TaCoRuIr (No. 47); r²SCAN; Im ε_inter at ħω = 3 eV 32; Im ε_inter at ħω = 5 eV 12
NdRh2B2C (I4/mmm); r²SCAN; Im ε_inter at ħω = 3 eV 15; Im ε_inter at ħω = 5 eV 7.3
MgIn5Se8 (F-43m); r2SCAN+rVV10; Im ε_inter at ħω = 3 eV 3.1; Im ε_inter at ħω = 5 eV 10
BaZnGa (Imm2); r²SCAN; Im ε_inter at ħω = 0.5 eV 35; Im ε_inter at ħω = 0.75 eV 47; Im ε_inter at ħω = 1 eV 36; Im ε_inter at ħω = 1.25 eV 20; Im ε_inter at ħω = 1.5 eV 23; Im ε_inter at ħω = 2 eV 22
Ba2Pd4GeSb3 (No. 115); r²SCAN; Im ε_inter at ħω = 0.5 eV 72; Im ε_inter at ħω = 0.75 eV 34; Im ε_inter at ħω = 1 eV 25; Im ε_inter at ħω = 1.25 eV 21; Im ε_inter at ħω = 1.5 eV 13; Im ε_inter at ħω = 2 eV 7.9
La3Pd2Sb4 (C2/m); r2SCAN+rVV10; Im ε_inter at ħω = 3 eV 12; Im ε_inter at ħω = 5 eV 9.1
MgGeP (No. 166); r²SCAN; Im ε_inter at ħω = 0.5 eV 4.2; Im ε_inter at ħω = 0.75 eV 5.6; Im ε_inter at ħω = 1 eV 11; Im ε_inter at ħω = 1.25 eV 7.0; Im ε_inter at ħω = 1.5 eV 4.7; Im ε_inter at ħω = 2 eV 2.5
Sc2Rh (I4/mcm); r²SCAN; Im ε_inter at ħω = 0.5 eV 84; Im ε_inter at ħω = 0.75 eV 40; Im ε_inter at ħω = 1 eV 24; Im ε_inter at ħω = 1.25 eV 23; Im ε_inter at ħω = 1.5 eV 18; Im ε_inter at ħω = 2 eV 15
Pd2Pt6Ga (No. 136); r²SCAN; Im ε_inter at ħω = 3 eV 11; Im ε_inter at ħω = 5 eV 5.4
Sr2Ir3AuSn4 (P-4m2); r²SCAN; Im ε_inter at ħω = 3 eV 7.0; Im ε_inter at ħω = 5 eV 6.4
Sc2Pt2Al3Ge (No. 8); r²SCAN; Im ε_inter at ħω = 0.5 eV 27; Im ε_inter at ħω = 0.75 eV 24; Im ε_inter at ħω = 1 eV 23; Im ε_inter at ħω = 1.25 eV 26; Im ε_inter at ħω = 1.5 eV 31; Im ε_inter at ħω = 2 eV 22
YFeSi3 (I4mm); r²SCAN; Im ε_inter at ħω = 3 eV 15; Im ε_inter at ħω = 5 eV 12
Pt2Cu2ZnGa2 (No. 12); r²SCAN; Im ε_inter at ħω = 3 eV 9.9; Im ε_inter at ħω = 5 eV 8.5
VFeIrAl (No. 216); r²SCAN; Im ε_inter at ħω = 0.5 eV 52; Im ε_inter at ħω = 0.75 eV 36; Im ε_inter at ħω = 1 eV 43; Im ε_inter at ħω = 1.25 eV 35; Im ε_inter at ħω = 1.5 eV 27; Im ε_inter at ħω = 2 eV 27
Mg2NiIr (No. 225); r²SCAN; Im ε_inter at ħω = 0.5 eV 41; Im ε_inter at ħω = 0.75 eV 39; Im ε_inter at ħω = 1 eV 33; Im ε_inter at ħω = 1.25 eV 26; Im ε_inter at ħω = 1.5 eV 21; Im ε_inter at ħω = 2 eV 14
GdRh2In (No. 123); r²SCAN; Im ε_inter at ħω = 0.5 eV 17; Im ε_inter at ħω = 0.75 eV 30; Im ε_inter at ħω = 1 eV 41; Im ε_inter at ħω = 1.25 eV 46; Im ε_inter at ħω = 1.5 eV 30; Im ε_inter at ħω = 2 eV 23
V3MoRu (No. 12); r²SCAN; Im ε_inter at ħω = 3 eV 30; Im ε_inter at ħω = 5 eV 13
La2Ni3AuAs4 (P-4m2); r²SCAN; Im ε_inter at ħω = 3 eV 13; Im ε_inter at ħω = 5 eV 8.8
KNb4O5F (No. 123); r²SCAN; Im ε_inter at ħω = 0.5 eV 5.1; Im ε_inter at ħω = 0.75 eV 3.5; Im ε_inter at ħω = 1 eV 2.7; Im ε_inter at ħω = 1.25 eV 3.3; Im ε_inter at ħω = 1.5 eV 7.8; Im ε_inter at ħω = 2 eV 13
Nb2WZn (No. 123); r²SCAN; Im ε_inter at ħω = 3 eV 22; Im ε_inter at ħω = 5 eV 13
Ag5Zn2Ga5 (C2/m); r²SCAN; Im ε_inter at ħω = 0.5 eV 148; Im ε_inter at ħω = 0.75 eV 92; Im ε_inter at ħω = 1 eV 55; Im ε_inter at ħω = 1.25 eV 45; Im ε_inter at ħω = 1.5 eV 38; Im ε_inter at ħω = 2 eV 22
MgHfCu2 (No. 225); r²SCAN; Im ε_inter at ħω = 0.5 eV 52; Im ε_inter at ħω = 0.75 eV 42; Im ε_inter at ħω = 1 eV 32; Im ε_inter at ħω = 1.25 eV 27; Im ε_inter at ħω = 1.5 eV 17; Im ε_inter at ħω = 2 eV 7.4
Ba2TbReO6 (No. 225); r²SCAN; Im ε_inter at ħω = 0.5 eV 0.50; Im ε_inter at ħω = 0.75 eV 0.04; Im ε_inter at ħω = 1 eV 0.05; Im ε_inter at ħω = 1.25 eV 3.7; Im ε_inter at ħω = 1.5 eV 6.8; Im ε_inter at ħω = 2 eV 0.02
Nb3VB7 (No. 63); r²SCAN; Im ε_inter at ħω = 3 eV 13; Im ε_inter at ħω = 5 eV 9.9
Nb6NiAs2 (No. 189); r²SCAN; Im ε_inter at ħω = 3 eV 18; Im ε_inter at ħω = 5 eV 11
NbRuPt (No. 63); r²SCAN; Im ε_inter at ħω = 0.5 eV 69; Im ε_inter at ħω = 0.75 eV 56; Im ε_inter at ħω = 1 eV 50; Im ε_inter at ħω = 1.25 eV 45; Im ε_inter at ħω = 1.5 eV 42; Im ε_inter at ħω = 2 eV 35
Sc2Ru3Si (No. 194); r²SCAN; Im ε_inter at ħω = 0.5 eV 103; Im ε_inter at ħω = 0.75 eV 61; Im ε_inter at ħω = 1 eV 54; Im ε_inter at ħω = 1.25 eV 44; Im ε_inter at ħω = 1.5 eV 32; Im ε_inter at ħω = 2 eV 26
Ag7Au4Sb (No. 12); r²SCAN; Im ε_inter at ħω = 3 eV 5.8; Im ε_inter at ħω = 5 eV 4.4
ordered BaZn2In1.5Al0.5 (No. 115); r²SCAN; Im ε_inter at ħω = 0.5 eV 31; Im ε_inter at ħω = 0.75 eV 22; Im ε_inter at ħω = 1 eV 22; Im ε_inter at ħω = 1.25 eV 19; Im ε_inter at ħω = 1.5 eV 20; Im ε_inter at ħω = 2 eV 19
ScTiO (No. 129); r²SCAN; Im ε_inter at ħω = 3 eV 7.3; Im ε_inter at ħω = 5 eV 5.8
MgAu5Zn2 (No. 42); r²SCAN; Im ε_inter at ħω = 3 eV 7.6; Im ε_inter at ħω = 5 eV 4.3
Sr2PtIn (Amm2); r²SCAN; Im ε_inter at ħω = 0.5 eV 53; Im ε_inter at ħω = 0.75 eV 37; Im ε_inter at ħω = 1 eV 21; Im ε_inter at ħω = 1.25 eV 15; Im ε_inter at ħω = 1.5 eV 14; Im ε_inter at ħω = 2 eV 7.8